When Be on Si's site next to vanadium (V, which isn't a vacancy) on Si's site in 4H-SiC (P63mc) (4H polytype, charge 0, spin 1/2, on the hexagonal site of Si and the quasi-cubic site of Si, about C1 symmetry, nucleus: C with 1 Be at 1.82 Å and 3 Si at 1.85 to 1.87 Å, 3.19 Å from the atom with the most spin) is calculated with HSE, the smallest-magnitude principal component of the carbon-13 HFC tensor is 7.26 MHz, the intermediate-magnitude principal value of the ¹³C hyperfine tensor is 7.43 MHz, the principal ¹³C hyperfine coupling constant of largest magnitude is 31.4 MHz and the core contribution to A_iso(¹³C) is -8.76 MHz.
We ran HSE on a complex of a carbon-on-nitrogen substitution and a carbon-on-nitrogen substitution in h-BN (at the measured lattice, charge -1, spin 1/2, about C2v symmetry, nucleus: C with 3 B at 1.48 to 1.50 Å, part of the defect and with the most spin, mean of 2 alike) and found that its smallest-magnitude principal component of the carbon-13 HFC tensor is -15.2 MHz, its intermediate-magnitude principal value of the ¹³C hyperfine tensor is -16.1 MHz, its principal ¹³C hyperfine coupling constant of largest magnitude is 74.3 MHz and its core contribution to A_iso(¹³C) is -33.6 MHz.
When a carbon-on-oxygen substitution in monoclinic Ga2O3 (charge -1, spin 1/2, on the O site with 3 Ga at a mean 1.87 Å, about Cs symmetry, nucleus: C with 3 Ga at 1.87 to 1.90 Å, part of the defect and with the most spin) is calculated with HSE, the smallest-magnitude principal component of the carbon-13 HFC tensor is 12.1 MHz, the intermediate-magnitude principal value of the ¹³C hyperfine tensor is 12.3 MHz, the principal ¹³C hyperfine coupling constant of largest magnitude is 221 MHz and the core contribution to A_iso(¹³C) is -80.7 MHz.
When a complex of a boron substitutional and an aluminum substitutional in cubic diamond (C) (charge -1, spin 1/2, about C3v symmetry, nucleus: C with 3 C at 1.50 to 1.51 Å and 1 Al at 1.78 Å, 2.98 Å from the atom with the most spin, mean of 3 alike) is calculated with HSE, the smallest-magnitude principal component of the carbon-13 HFC tensor is 6.63 MHz, the intermediate-magnitude principal value of the ¹³C hyperfine tensor is 6.64 MHz, the principal ¹³C hyperfine coupling constant of largest magnitude is 15.9 MHz and the core contribution to A_iso(¹³C) is -2.66 MHz.